cubic Cu (Fm-3m), interstitial F diffusion, under 1 bar of F2, as if the solution stayed dilute and no compound formed by RPBE + harmonic transition-state theory on rescaled r2SCAN geometries and vibrations (remark: not checked against measurements) -> common logarithm of the permeability coefficient in atoms per metre per second at 100 °C 10.0, common logarithm of the permeability coefficient in atoms per metre per second at 400 °C 13.7, common logarithm of the permeability coefficient in atoms per metre per second at 800 °C 15.5